DFT results

Calculations on Na2BrCl (P4/mmm) with PET-OMAD-S (machine-learned potential) yield an energy of mixing from NaCl and NaBr in the Fm-3m structure of 11.22 meV/atom.